First-principles data

r2SCAN gives orthorhombic IrZrHf2N (space group Cmcm) a quadrupole coupling size (Zr) of 24.4 MHz, a highest NQR line (Zr) of 7.30 MHz, a field gradient Vzz (N) of -0.55 ×10²¹ V/m², a field gradient's asymmetry (N) of 0.93, a quadrupole coupling size (N) of 0.271 MHz and a highest NQR line (N) of 0.267 MHz.